First-principles data

Co2Ni2IrAl5 (P2/m) | r²SCAN | ⟨d⟩ from the Ir site to its 14 NNs 2.700 Å
NbW5Mo (Fmm2) | PBEsol | minimum optical phonon frequency ω_min at the Γ point (imaginary modes negative) 51.74 1/cm